Mo3Se4 (space group R-3m), on the lattice of Bi3Se4 by PBEsol+DMFT → long-time d-shell moment in the paramagnet (maximum over sites) 0.396 μB, largest instantaneous d-electron local moment 1.794 μB, quasiparticle mass renormalisation 1.236
monoclinic Fe4PtMn3 (space group C2/m) by PBEsol+DMFT → long-time d-shell moment in the paramagnet (maximum over sites) 1.225 μB, largest instantaneous d-electron local moment 2.412 μB, quasiparticle mass renormalisation 2.284
CoPt6Sn (space group P4/mmm), -1% biaxial strain in the (001) plane by PBEsol+DMFT → long-time d-shell moment in the paramagnet (maximum over sites) 1.788 μB, largest instantaneous d-electron local moment 1.976 μB
tetragonal Hf4Ru5Zn (space group P4/mmm), under 10 GPa pressure by PBEsol+DMFT → long-time d-shell moment in the paramagnet (maximum over sites) 0.062 μB, largest instantaneous d-electron local moment 1.446 μB, quasiparticle mass renormalisation 1.089
orthorhombic CoNiAgCu (space group Pmm2), uniaxial strain ε = +1% along [001] by PBEsol+DMFT → long-time d-shell moment in the paramagnet (maximum over sites) 1.375 μB, largest instantaneous d-electron local moment 1.758 μB, quasiparticle mass renormalisation 4.174
tetragonal Rh5Pt (space group P4/mmm) by PBEsol+DMFT → long-time d-shell moment in the paramagnet (maximum over sites) 0.147 μB, largest instantaneous d-electron local moment 1.327 μB, quasiparticle mass renormalisation 1.198
monoclinic HfTiAu2 (space group C2/m), uniaxial strain ε = +3.6% along [100] by PBEsol+DMFT → long-time d-shell moment in the paramagnet (maximum over sites) 0.895 μB, largest instantaneous d-electron local moment 1.821 μB, quasiparticle mass renormalisation 1.788
cubic Ti (space group Fd-3m) by PBEsol+DMFT → long-time d-shell moment in the paramagnet (maximum over sites) 0.873 μB, largest instantaneous d-electron local moment 1.808 μB, quasiparticle mass renormalisation 1.550
cubic Ti3GeO (space group Pm-3m) by PBEsol+DMFT → long-time d-shell moment in the paramagnet (maximum over sites) 0.432 μB, largest instantaneous d-electron local moment 1.653 μB, quasiparticle mass renormalisation 1.470
orthorhombic Sc3HfCo4 (space group Pmmm), under biaxial strain of +1.5% in the (001) plane by PBEsol+DMFT → long-time d-shell moment in the paramagnet (maximum over sites) 0.288 μB, largest instantaneous d-electron local moment 1.433 μB, quasiparticle mass renormalisation 1.517
tetragonal Co2ZrSi2 (space group I4/mmm), uniaxial strain ε = -3% along [100] by PBEsol+DMFT → long-time d-shell moment in the paramagnet (maximum over sites) 0.111 μB, largest instantaneous d-electron local moment 1.349 μB, quasiparticle mass renormalisation 1.201
tetragonal ScRu2Sb2 (space group I4/mmm) by PBEsol+DMFT → long-time d-shell moment in the paramagnet (maximum over sites) 0.055 μB, largest instantaneous d-electron local moment 1.418 μB, quasiparticle mass renormalisation 1.087
CrGa (space group P21) by PBEsol+DMFT → long-time d-shell moment in the paramagnet (maximum over sites) 3.223 μB, largest instantaneous d-electron local moment 3.560 μB
rhombohedral NiPbH6 (space group R-3m) by PBEsol+DMFT → long-time d-shell moment in the paramagnet (maximum over sites) 0.003 μB, largest instantaneous d-electron local moment 0.926 μB
tetragonal Ag2TlFeS4 (space group I-4), constrained to the Ag2TlInS4 lattice by PBEsol+DMFT → long-time d-shell moment in the paramagnet (maximum over sites) 3.374 μB, largest instantaneous d-electron local moment 3.468 μB
AlB2-type NbB2, under biaxial strain of +3.6% in the (10-10) plane by PBEsol+DMFT → long-time d-shell moment in the paramagnet (maximum over sites) 0.054 μB, largest instantaneous d-electron local moment 1.683 μB, quasiparticle mass renormalisation 1.075
triclinic NiTa2F12 (space group P-1) by PBEsol+DMFT → long-time d-shell moment in the paramagnet (maximum over sites) 1.927 μB, largest instantaneous d-electron local moment 1.946 μB
tetragonal NbCu (space group P4/nmm) by PBEsol+DMFT → long-time d-shell moment in the paramagnet (maximum over sites) 0.192 μB, largest instantaneous d-electron local moment 1.766 μB, quasiparticle mass renormalisation 1.149
tetragonal CrCo2Ge (space group P4/mmm), under 2 GPa pressure by PBEsol+DMFT → long-time d-shell moment in the paramagnet (maximum over sites) 2.867 μB, largest instantaneous d-electron local moment 3.260 μB
FeCoNi5 (space group Imm2) by PBEsol+DMFT → long-time d-shell moment in the paramagnet (maximum over sites) 2.044 μB, largest instantaneous d-electron local moment 2.498 μB
tetragonal CoAg6Al (space group P4/mmm) by PBEsol+DMFT (remark: not the ground state) → long-time d-shell moment in the paramagnet (maximum over sites) 1.880 μB, largest instantaneous d-electron local moment 1.960 μB
trigonal TiPtTe4 (space group P-3m1) by PBEsol+DMFT → long-time d-shell moment in the paramagnet (maximum over sites) 0.210 μB, largest instantaneous d-electron local moment 1.551 μB, quasiparticle mass renormalisation 1.183
tetragonal FeCo4In5 (space group P4/mmm) by PBEsol+DMFT → long-time d-shell moment in the paramagnet (maximum over sites) 1.789 μB, largest instantaneous d-electron local moment 2.270 μB, quasiparticle mass renormalisation 2.825
tetragonal LaCoAs (space group I41md) by PBEsol+DMFT → long-time d-shell moment in the paramagnet (maximum over sites) 0.440 μB, largest instantaneous d-electron local moment 1.479 μB, quasiparticle mass renormalisation 1.568
rhombohedral Co3Al2 (space group R-3m), uniaxial strain ε = +0.8% along [0001] by PBEsol+DMFT → long-time d-shell moment in the paramagnet (maximum over sites) 0.537 μB, largest instantaneous d-electron local moment 1.476 μB, quasiparticle mass renormalisation 1.911
tetragonal LiMnAs (space group P4/nmm) by PBEsol+DMFT (remark: not the ground state; doubtful: the result may owe much to the strain of another method's geometry) → long-time d-shell moment in the paramagnet (maximum over sites) 2.611 μB, largest instantaneous d-electron local moment 3.035 μB
rhombohedral MoAgCl6 (space group R-3) by PBEsol+DMFT → long-time d-shell moment in the paramagnet (maximum over sites) 0.920 μB, largest instantaneous d-electron local moment 1.875 μB, quasiparticle mass renormalisation 1.623
orthorhombic TiNb5Ga2C2 (space group Amm2) by PBEsol+DMFT → long-time d-shell moment in the paramagnet (maximum over sites) 0.110 μB, largest instantaneous d-electron local moment 1.711 μB, quasiparticle mass renormalisation 1.107
trigonal Mn2Co3Si (space group P-3m1) by PBEsol+DMFT → long-time d-shell moment in the paramagnet (maximum over sites) 3.316 μB, largest instantaneous d-electron local moment 3.517 μB
trigonal Ni2Cu (space group P-3m1), (0001) plane strained biaxially by +1.5%, remaining dimensions unchanged by PBEsol+DMFT → long-time d-shell moment in the paramagnet (maximum over sites) 0.303 μB, largest instantaneous d-electron local moment 1.023 μB, quasiparticle mass renormalisation 2.258
Mn3N2 (space group I4/mmm), -1% biaxial strain in the (001) plane by PBEsol+DMFT (remark: not the ground state) → long-time d-shell moment in the paramagnet (maximum over sites) 3.726 μB, largest instantaneous d-electron local moment 3.897 μB
tetragonal CrAl3 (space group I4/mmm) by PBEsol+DMFT (remark: not the ground state) → long-time d-shell moment in the paramagnet (maximum over sites) 2.178 μB, largest instantaneous d-electron local moment 2.781 μB